Calculated properties

r²SCAN predicts that In3GaP4 (P-43m) has a mass density of 4.60 g/cm3, an energy relative to competing phases of 19 meV atom⁻¹ and a cohesive energy (E_coh) of 3.35 eV/atom.
optB86b-vdW gives Y2PtSe (R-3m) a mass density of 7.77 g/cm3, an energy relative to competing phases of 55 meV atom⁻¹ and a D(E_F) of 0.71 per eV per atom.